First-principles data

We ran GGA-PBEsol on cubic TiNbRu2 [#225] and found that its mean Fermi velocity is 3.425 10⁵ m/s.